Computed values

* TaNbN (P-3m1), W substituting for Nb, 1 in 8: PET-OMat-S (machine-learned potential) substitution energy 1.26 eV
* CaLaN4 (C2), neutral N vacancy (site 1 of 2), 24-atom cell: DFT-r2SCAN density of states within about 0.4 eV of the Fermi energy 0.414 states/eV per atom
* iodine (I) (C2), substitutional chlorine impurity (Cl_I) (site 3 of 4), 1 of 24 replaced: rVV10 substitution energy -0.22 eV
* RuLaBa2O6 (P-1), substitutional strontium impurity at the barium site (Sr_Ba), 1 of 6 replaced: OFR2 (remark: not the ground state) total spin magnetic moment of the cell 9 μB, highest spin magnetic moment among all atomic sites 1.982 μB
* Ti3Zr2Ge4 (P2_1/c), (0 1 0) face, 10.3 Å thick film: DFT (LDA) vacuum work function 3.50 eV
* Pt3AgCu8, (001) film, about 13 Å thick ({111} on the underlying cubic axes), with Ni for the outermost Cu: DFT-r2SCAN (remark: doubtful: the cells may differ in a second way, such as a distortion that only some of them made, so their differences needn't come from the stated change) vacuum work function 4.89 eV
* TaNb5W2 (I4/mmm), (100) surface, 11.4 Å film: HISS density of states within about 0.2 eV of the Fermi energy 0.762 states/eV per atom
* Ga4Zn3Ba (P4/mmm), substitutional cadmium impurity at the gallium site (Cd_Ga), 1 of 16 replaced: DFT-r2SCAN density of states within about 0.4 eV of the Fermi energy 0.374 states/eV per atom